Zr3Ge (P42/n): theory against experiment

Band gap
- expt.: 0 eV (tP32 (Ti3P), a metal, no gap)
- calculated, r2SCAN: 0.00 eV
- calculated, LDA: 0.00 eV
- calculated, r²SCAN+rVV10: 0.00 eV